an N dangling bond (backed by two Si) near the interface of nitrided SiO2 on Si0.75Ge0.25(110) strained to Si (0.2 Å into the Si0.75Ge0.25 from interface 2) was studied in HISS (remark: one site in one model; shallow levels aren't counted; the defect moves or rebonds away from this site), where its stable defect charge at E_F − E_V = 0, with E_V that of Si₀.₇₅Ge₀.₂₅ equals 1 e and its lowest-energy charge state with the Fermi level at the Si₀.₇₅Ge₀.₂₅ CBM equals 0.00 e.
Within HSE06, a Ge dopant on a Ti site (Ge_{Ti}) in anatase (titanium dioxide) (charge +1, spin 1/2, about Cs symmetry) is found to have an integrated spin density summed over all Ge sites of -0.01 electrons, an integrated spin density summed over all O sites of 1.05 electrons and an integrated spin density summed over all Ti sites of -0.04 electrons.
the reaction CH3* + O* → CH2* + OH* on Ru(10-11) was studied in harmonic transition-state theory on r²SCAN+rVV10//rev-vdW-DF2 (remark: the same calculation in rev-vdW-DF2 missed its lab check on barriers), where its log10 of the forward rate constant in site⁻¹ s⁻¹ at 200 °C and unit coverages equals -1.1, its log10 of the forward rate constant in site⁻¹ s⁻¹ at 300 °C and unit coverages equals 1.3, its log10 of the forward rate constant in site⁻¹ s⁻¹ at 400 °C and unit coverages equals 3.1 and its log10 of the reverse rate constant in s⁻¹ at 300 °C, per site at unit coverages equals 3.5.
Within r²SCAN, cobalt atom replacing aluminum at the Σ3 [11̄0](112) symmetric tilt grain boundary in RuAl of CsCl type (one solute atom per 0.87 nm²) (remark: not checked against measurements; the host has moments that may be an artifact) is found to have a change in ideal work of separation per segregant atom, Rice-Wang thermodynamic model, segregant remaining at its as-fractured site (negative if embrittling) of 0.12 eV, a segregation-induced change in ideal work of fracture per unit area, solute staying at its as-cleaved site of 0.02 J/m^2 and a ΔE_seg,surf vs substitutional site in bulk RuAl, as-cleaved solute position, negative if bound of -0.06 eV.
A Mg dopant on a Zr site (Mg_{Zr}) in m-zirconium dioxide (charge -1, spin 1/2, about C1 symmetry, nucleus: Zr with 7 O at 2.05 to 2.25 Å, 2.25 Å from the atom with the most spin) was studied in r²SCAN on HSE06 geometries (remark: this charge is never the stable one), where its ⁹¹Zr nuclear quadrupole coupling constant (NQCC) equals -27.9 MHz and its atomic spin population (Voronoi partitioning) equals -0.014 electrons.
CaCu5-type YCu₅ was studied in r²SCAN + SOC + Boltzmann transport (remark: the same calculation in r2SCAN missed its lab check), where its electron mean free path λ along a at 295 K, from the ρλ product and the phonon-limited resistivity equals 11.3 nm, its λ_c at 295 K, electron mean free path from (ρλ)_c/ρ_ph,c equals 11.1 nm, its current-weighted average electronic mean free path in the a direction at 295 K equals 11.8 nm and its λ_e along c (current-weighted, T = 295 K) equals 11.8 nm.
Within ωB97M-V/SMD//B3LYP-D4, the transition state in the aqueous cleavage of the Ga-O bond of GaF2(H2O)-OGa(OH)2(H2O) (a cluster model of Ga2O3) by water (3 further explicit waters, in pure water, hydrolysis; at this point: Ga-O breaks) is found to have a WBI(Ga–O_leaving) of 0.08, an IAO-derived charge of the gallium center of 1.42 e and an IAO-derived partial atomic charge on the O being displaced of -0.85 e.
Within PBEsol with a finer k-mesh on r²SCAN+rVV10 geometries, a shorted capacitor of monoclinic (P21/c) Hf0.5Zr0.5O2 (001) between Mo(110) electrodes (8 cation planes thick, ordered alloy, clamped to the polar phase's lattice, twofold axis a along the polar phase's long axis, bcc Mo strained to fit the film, abrupt single-domain model) (remark: the same calculation in HSE06 missed its lab check) is found to have an electron barrier height averaged over both interfaces of 0.83 eV and a hole barrier height averaged over both interfaces of 2.95 eV.
the reaction SnF(OH)(g) + e⁻ → SnF⁺(g) + OH⁻(g) + e⁻ was studied in B2GP-PLYP-D3(BJ)//ωB97X-D3(BJ) (remark: not checked against measurements), where its minimum energy thermochemically required for the reaction at 0 K equals 9.60 eV.
Within harmonic transition-state theory on r²SCAN+rVV10//rev-vdW-DF2, the reaction SiFI2* → SiFI* + I* on Ni/Si-terminated NiSi(111) (remark: the same calculation in rev-vdW-DF2 missed its lab check on barriers) is found to have a log₁₀ of the forward rate constant k_f (s⁻¹) at 200 °C of 11.8, a log₁₀ of the forward rate constant k_f (s⁻¹) at 300 °C of 12.0 and a log₁₀ of the forward rate constant k_f (s⁻¹) at 400 °C of 12.1.
An O atom (of a hydroxyl; neighbours Ga at 1.87 Å (which has 4 O), In at 2.21 Å (6 O); H at 0.991 Å; 0.99 Å from the defect) at interstitial H (charge +1; as a hydroxyl; nearest metals Ga at 2.4 Å, Ga at 2.5 Å, In at 2.5 Å, In at 2.6 Å and Zn at 3.3 Å) in amorphous-phase InGaZnO₄ was studied in LAK with a full core hole on r²SCAN geometries (remark: such values missed their lab check; a learned potential made the glass), where its E_onset(with defect) − E_onset(without defect) for the same atom's O K-edge absorption equals 2.16 eV and its shift of the intensity-weighted mean energy of the O K-edge absorption vs. the same atom with the defect absent equals 0.93 eV.
orthorhombic TaRuB in Pmma, #51 (r2SCAN structure, axes b < c < a) was studied in r²SCAN, where its specific Sharvin conductance, (001) plane equals 0.211 ×10¹⁵ S/m², its specific Sharvin conductance, (100) plane equals 0.413 ×10¹⁵ S/m², its specific Sharvin conductance, (010) plane equals 0.887 ×10¹⁵ S/m², its specific Sharvin conductance, (110) plane equals 0.861 ×10¹⁵ S/m², its specific Sharvin conductance, (101) plane equals 0.286 ×10¹⁵ S/m² and its specific Sharvin conductance, (011) plane equals 0.797 ×10¹⁵ S/m².
Within r²SCAN-D4/SMD//B3LYP-D4, the aqueous cleavage of the Si-N bond of Si(OH)3-NH2 (a cluster model of silicon nitride) by water (helped by H2SO4) (3 further explicit waters, etchant at 1 mol/L, its parts already together, associative path) (remark: this method missed its lab check) is found to have a ΔG of the reactant complex vs. separated reactants (25 °C) of -26.8 kJ/mol, a ΔG of TS1 for Si-O bond formation at 25 °C with respect to the separate reactants of -13.4 kJ/mol, a relative Gibbs energy of intermediate 1 (adduct, 25 °C, separated reactants = 0) of -33.9 kJ/mol, a ΔG‡(TS2, H transfer) measured from the separated reactants at 25 °C of -31.2 kJ/mol, a ΔG of the second intermediate vs. separated reactants (adduct, 25 °C) of -28.6 kJ/mol and a free energy of the third transition state (Si-N bond breaking with hydrogen transfer) with respect to the isolated reactants at 25 °C of -10.8 kJ/mol.
Within r²SCAN, near-interface V_N, Si₃N₄ on the polar faces of Al₀.₂₅Ga₀.₇₅N (1.2 Å into the amorphous Si3N4 from interface 1, the metal face, (0001), of Al0.25Ga0.75N against Si3N4, total charge +2, reaction: H in the N vacancy → the vacancy + H on a nearby anion) (remark: one path at one site in one model; the products have a lower arrangement; not checked against measurements) is found to have a reaction energy of 0.12 eV.
AlN in the flat-layer P6_3/mmc-type hexagonal structure (planarity imposed), with Zn on 12.5% and Ti on 12.5% of cation sites (stress-free, one quasi-random Al36Zn6Ti6N48 cell) was studied in HSE06 on r²SCAN+rVV10 geometries (remark: not checked against measurements), where its relative energy with respect to the wurtzite phase equals 155.8 meV per formula unit.
Within r²SCAN+rVV10, TiO₂ in the rutile structure with Ce occupying 1 of the Ti sites in 8 formula units (stress-free, space group Cm) (remark: not checked against measurements; its symmetry isn't settled) is found to have an O character of the VBM of 0.98 and a Ce character of the CBM of 0.98.